{"formula": "SrSnGe₂S₆", "sg": "#15", "xc": "r²SCAN+rVV10", "distance to the next valence band [eV]": 0.14}